First-principles data

Ga migration in bulk fcc Au
functional: DFT (r2SCAN)
remark: this method missed its lab check
E(substitutional Ga) − E(most stable Ga state there): 0.00 eV
relative stability of the Ga_Au–V_Au pair (energy above the most stable Ga state there): 0.33 eV